Calculated properties

PW91 run on ordered Ga0.25Al0.75As (P3m1) finished: electron effective mass = 0.10 m0